Compound  Space group  Functional  Result
Sr<sub>2</sub>CeInS<sub>5</sub>  Cmc2<sub>1</sub>  r2SCAN+rVV10 shifted to the HSE06 gap  calculated absorption edge offset above E<sub>g</sub> 0.61 eV; threshold energy for direct absorption of 10 per micrometer 5.16 eV; direct contribution to the absorption coefficient at 589 nm 0.00 per μm; theoretical maximum power conversion efficiency of a 0.5 μm thick solar cell from direct absorption 3.6 %
Cs<sub>2</sub>AgF<sub>6</sub>  I4/mmm  r2SCAN shifted to the HSE06 gap  calculated absorption edge offset above E<sub>g</sub> 0.36 eV; direct contribution to the absorption coefficient at 589 nm 0.00 per μm; theoretical maximum power conversion efficiency of a 0.5 μm thick solar cell from direct absorption 5.0 %
La<sub>3</sub>SbO<sub>3</sub>  C2/m  r2SCAN shifted to the HSE06 gap  calculated absorption edge offset above E<sub>g</sub> 0.20 eV; direct contribution to the absorption coefficient at 589 nm 12 per μm
TlCoVS<sub>3</sub>  P2<sub>1</sub>/m  r2SCAN shifted to the HSE06 gap  calculated absorption edge offset above E<sub>g</sub> 0.05 eV; threshold energy for direct absorption of 10 per micrometer 1.40 eV; direct contribution to the absorption coefficient at 589 nm 30 per μm; theoretical maximum power conversion efficiency of a 0.5 μm thick solar cell from direct absorption 31.4 %
NaCoCl<sub>4</sub>  P-1  r2SCAN+U shifted to the HSE06 gap  calculated absorption edge offset above E<sub>g</sub> 0.04 eV
Li3Ce2PuS6  C2/m  r2SCAN shifted to the HSE06 gap  calculated absorption edge offset above E<sub>g</sub> 0.24 eV; threshold energy for direct absorption of 10 per micrometer 4.06 eV; direct contribution to the absorption coefficient at 589 nm 0.00 per μm; theoretical maximum power conversion efficiency of a 0.5 μm thick solar cell from direct absorption 9.2 %
LiMn<sub>2</sub>F<sub>7</sub>  C2/c  r2SCAN+U shifted to the HSE06 gap  calculated absorption edge offset above E<sub>g</sub> 0.12 eV; theoretical maximum power conversion efficiency of a 0.5 μm thick solar cell from direct absorption 1.5 %
delafossite AgCrO<sub>2</sub>  -  r2SCAN+U shifted to the HSE06 gap  calculated absorption edge offset above E<sub>g</sub> 0.63 eV
LaCe<sub>2</sub>O<sub>4</sub>I  P4/mmm  r2SCAN+U shifted to the HSE06 gap  calculated absorption edge offset above E<sub>g</sub> 1.04 eV; threshold energy for direct absorption of 10 per micrometer 5.97 eV; direct contribution to the absorption coefficient at 589 nm 0.00 per μm; theoretical maximum power conversion efficiency of a 0.5 μm thick solar cell from direct absorption 5.7 %
RhAs<sub>2</sub>O<sub>6</sub>  C2/m  r2SCAN shifted to the HSE06 gap  calculated absorption edge offset above E<sub>g</sub> 0.38 eV; theoretical maximum power conversion efficiency of a 0.5 μm thick solar cell from direct absorption 6.0 %
Ca<sub>6</sub>N<sub>3</sub>Se  P2<sub>1</sub>/m  r2SCAN shifted to the HSE06 gap  calculated absorption edge offset above E<sub>g</sub> 0.24 eV; threshold energy for direct absorption of 10 per micrometer 1.47 eV; direct contribution to the absorption coefficient at 589 nm 5.6 per μm; theoretical maximum power conversion efficiency of a 0.5 μm thick solar cell from direct absorption 26.1 %
LiAg<sub>2</sub>PbF<sub>8</sub>  P1  r2SCAN shifted to the HSE06 gap  calculated absorption edge offset above E<sub>g</sub> 0.03 eV; threshold energy for direct absorption of 10 per micrometer 1.28 eV; direct contribution to the absorption coefficient at 589 nm 2.4 per μm; theoretical maximum power conversion efficiency of a 0.5 μm thick solar cell from direct absorption 30.7 %